First-principles data

## ZnSe, uniaxial strain ε = +2% along [001]
PBE results
calculated smallest direct gap: 1.024 eV
measured: ZnSe (F-43m): band gap 2.7 eV (p-type)